[RPBE] Pd diffusion along the (11-22)[1-100] symmetric tilt grain boundary in hcp Ru (remark: the same calculation in r2SCAN missed its lab check): activation energy including any defect formation (along [1-100]) = 3.93 eV, activation energy including any defect formation (along [11-2-3]) = 3.21 eV, activation energy in the easiest direction minus the bulk's = -1.41 eV, activation energy in the easiest direction minus the bulk's, plus the segregation energy = -1.65 eV
[DFT-r2SCAN] O diffusion along the Σ5 (001) twist grain boundary in bcc Mo (remark: this method missed its lab check): activation energy including any defect formation (along [310]) = 1.06 eV, activation energy including any defect formation (along [-130]) = 1.06 eV
[DFT-r2SCAN] Zr diffusion within the Σ5 symmetric tilt grain boundary with (210) boundary plane and [001] tilt axis in fcc Al (remark: this method missed its lab check): activation energy including any defect formation (along [001]) = 1.57 eV, activation energy including any defect formation (along [1-20]) = 1.80 eV
[RPBE] Mn GB diffusion in fcc Cu (along the Σ7 (321)[-111] symmetric tilt GB) (remark: the same calculation in r2SCAN missed its lab check): activation energy including any defect formation (along [-111]) = 1.14 eV, activation energy including any defect formation (along [1-45]) = 1.14 eV, activation energy in the easiest direction minus the bulk's = -0.50 eV, activation energy in the easiest direction minus the bulk's, plus the segregation energy = -0.74 eV
[DFT-PBEsol] Ta diffusion along the coincidence interface of Mo(110) with β-Si3N4(0001), matched at 15:2 surface cells, rotated by 19.5°, Si3N4 strained by 3.6% and 1.5% (remark: the same calculation in r2SCAN missed its lab check; an idealized interface): activation energy including any defect formation (along [-111]) = 4.00 eV, activation energy including any defect formation (along [1-12]) = 4.00 eV, activation energy in the easiest direction minus the bulk's = -0.30 eV, activation energy in the easiest direction minus the bulk's, plus the segregation energy = -0.64 eV
[DFT-PBEsol] C diffusion along the coincidence interface of Rh(111) with bcc Ta(110), near-coincidence match 6:5, rotated through 19.5°, Ta layer strained in plane by -0.4% and -2.4% (remark: the same calculation in r2SCAN missed its lab check; an idealized interface; metastable, as the host can rebuild around the defect; the defect probably lies lower away from the interface): activation energy including any defect formation (along [-101]) = 0.77 eV, activation energy including any defect formation (along [1-21]) = 0.77 eV, activation energy in the easiest direction minus the bulk's = -1.05 eV, activation energy in the easiest direction minus the bulk's, plus the segregation energy = -1.89 eV
[DFT-PBEsol] diffusion of titanium along the Σ3 (112)[1-10] symmetrical tilt grain boundary in face-centered cubic rhodium (remark: the same calculation in r2SCAN missed its lab check): activation energy including any defect formation (along [1-10]) = 2.82 eV, activation energy including any defect formation (along [11-1]) = 2.84 eV, activation energy in the easiest direction minus the bulk's = -1.25 eV, activation energy in the easiest direction minus the bulk's, plus the segregation energy = -1.34 eV
[r2SCAN+rVV10] Ag diffusion along the coincidence interface of Cu(111) with two sheets of graphene, 12 surface cells on 13 of graphene, rotated 16.1°, with graphene strained by -1.5% and -1.5% (remark: the same calculation in r2SCAN missed its lab check; an idealized interface): activation energy including any defect formation (along [-101]) = 1.54 eV, activation energy including any defect formation (along [1-21]) = 1.54 eV, activation energy in the easiest direction minus the bulk's = -0.38 eV, activation energy in the easiest direction minus the bulk's, plus the segregation energy = -0.94 eV
[RPBE] Al diffusion along the coincidence interface of Cu(001) with TiN(001), 13:9 coincidence cell, rotation angle 33.7°, TiN strained by 1.5% and 1.5% (remark: the same calculation in r2SCAN missed its lab check; an idealized interface): activation energy including any defect formation (along [110]) = 1.17 eV, activation energy including any defect formation (along [-110]) = 1.17 eV, activation energy in the easiest direction minus the bulk's = -0.47 eV, activation energy in the easiest direction minus the bulk's, plus the segregation energy = -0.63 eV
[DFT-r2SCAN] N diffusion along the coincidence interface of Mo(110) with TiN(001), 12:10 coincidence cell, rotation angle 26.2°, TiN strained by -1.9% and -4.1% (remark: this method missed its lab check; an idealized interface): activation energy including any defect formation (along [-111]) = 1.68 eV, activation energy including any defect formation (along [1-12]) = 1.76 eV, activation energy in the easiest direction minus the bulk's = 0.89 eV, activation energy in the easiest direction minus the bulk's, plus the segregation energy = -1.43 eV
[DFT-PBEsol] Ag diffusion along the coincidence-site-lattice interface between Ru(0001) and Ti-terminated TiN(111), 16:13 coincidence cell, rotation angle 13.9°, TiN strained by 0.3% and 0.3% (remark: the same calculation in r2SCAN missed its lab check; an idealized interface): activation energy including any defect formation (along [2-1-10]) = 4.05 eV, activation energy including any defect formation (along [01-10]) = 4.05 eV, activation energy in the easiest direction minus the bulk's = -1.05 eV, activation energy in the easiest direction minus the bulk's, plus the segregation energy = -1.85 eV
[DFT-PBEsol] in-plane Cl diffusion at the Ir(111)/TiN(111) coincidence interface (N-terminated TiN), 16:13 coincidence cell, rotation angle 13.9°, TiN strained by 0.8% and 0.8% (remark: the same calculation in r2SCAN missed its lab check; an idealized interface): activation energy including any defect formation (along [-101]) = 2.35 eV, activation energy including any defect formation (along [1-21]) = 2.35 eV, activation energy in the easiest direction minus the bulk's = -1.12 eV, activation energy in the easiest direction minus the bulk's, plus the segregation energy = -4.73 eV
[DFT-PBEsol] C transport along the Σ9 (114) symmetric [1-10]-tilt grain boundary in face-centered cubic Ir (remark: the same calculation in r2SCAN missed its lab check): activation energy including any defect formation (along [1-10]) = 0.63 eV, activation energy including any defect formation (along [22-1]) = 2.53 eV, activation energy in the easiest direction minus the bulk's = -1.11 eV, activation energy in the easiest direction minus the bulk's, plus the segregation energy = -2.85 eV
[RPBE] interfacial diffusion of Ge at the Rh(111)/α-Al2O3(0001) coincidence interface with Al termination, 3:1 coincidence cell, rotation angle 30°, Al2O3 strained by -2.2% and -2.2% (remark: the same calculation in r2SCAN missed its lab check; an idealized interface; the cell's two interfaces act on each other across the thin layer): activation energy including any defect formation (along [-101]) = 1.80 eV, activation energy including any defect formation (along [1-21]) = 1.80 eV, activation energy in the easiest direction minus the bulk's = -1.06 eV, activation energy in the easiest direction minus the bulk's, plus the segregation energy = -1.36 eV
[DFT-PBEsol] Ti diffusion along the coincidence interface of Cu(111) with Si-terminated 3C-SiC(111), matched at 13:9 surface cells, rotated by 13.9°, SiC strained by -1.4% and -1.4% (remark: the same calculation in r2SCAN missed its lab check; an idealized interface): activation energy including any defect formation (along [-101]) = 2.37 eV, activation energy including any defect formation (along [1-21]) = 2.37 eV, activation energy in the easiest direction minus the bulk's = 0.40 eV, activation energy in the easiest direction minus the bulk's, plus the segregation energy = -0.50 eV
[DFT-PBEsol] N diffusion along the coincidence interface of Rh(111) with N-terminated WC-type TaN(0001), 16:13 coincidence cell, rotation angle 13.9°, TaN strained by 1.5% and 1.5% (remark: the same calculation in r2SCAN missed its lab check; an idealized interface): activation energy including any defect formation (along [-101]) = 1.12 eV, activation energy including any defect formation (along [1-21]) = 1.12 eV, activation energy in the easiest direction minus the bulk's = -0.27 eV, activation energy in the easiest direction minus the bulk's, plus the segregation energy = -0.34 eV